Calculated properties

LDA run on orthorhombic ordered Sn0.5Si0.5 (Pmma, #51), (100) surface, H-terminated 6.3 Å slab finished: calculated energy band gap = 1.26 eV
LDA run on face-centered cubic gold, (111) surface, 21.6-Å-thick slab (remark: doubtful: it includes the strain energy of another functional's geometry) finished: surface formation energy = 1.30 J/m² [expt.: Au (Fm-3m): mean surface energy = 1.41 J/m² (at melting point, in vacuum, zero creep)]
MACE-MPA-0 (machine-learned potential) run on Cd2HgZn2S5 (R3m) finished: minimum optical phonon frequency ω_min at the Γ point (imaginary modes negative) = 22.43 cm-1
r2SCAN run on tetragonal ordered Mo0.5W0.5PO5 (P4mm, #99) finished: E_form = -2.28 eV/atom
PBEsol run on cubic ordered GaSb0.25P0.75 (P-43m, #215) finished: average volume per atom = 22.0 Å3/atom
PBE run on ZrC (zirconium monocarbide), slab model of the (110) surface, slab thickness of about 8 Å finished: near-Fermi-level density of states (DOS, window half-width ≈ 0.2 eV) = 0.458 states/eV per atom
rev-vdW-DF2 run on Ru3Ga (I4/mmm), (100) surface, 7.4 Å film (remark: doubtful: it includes the strain energy of another functional's geometry) finished: surface formation energy = 2.66 J/m²
PBE run on MoN (P63/mmc), Nb substituting for Mo (site 2 of 2), 1 in 16 finished: ΔE_sub = -1.44 eV
PBEsol run on trigonal ordered In0.5Al0.5P0.5As0.5 (P3m1, #156), (11-20) surface, 4.1-Å-thick slab finished: calculated energy band gap = 1.87 eV
LDA run on orthorhombic ordered PtGe0.5Si0.5 (Pmc21, #26), (010) surface, 11.9-Å-thick slab finished: mean nearest-neighbour (NN) spacing = 2.388 Å, distance between the top and bottom atomic planes of the slab = 10.43 Å, minimum distance between any two atoms = 2.313 Å
PBEsol run on cubic Fe (iron) (Fm-3m, #225), neutral hydrogen interstitial defect, 27 atoms per supercell, pure elements as reference (remark: doubtful: the cells may be in different spin or electronic states, so their differences needn't come from the stated change) finished: formation energy E_f = -0.20 eV
PBE run on rhombohedral ordered ZnS0.5Se0.5 (R3m, #160), (11-20) surface, 7.9-Å-thick slab finished: surface formation energy = 0.33 J/m²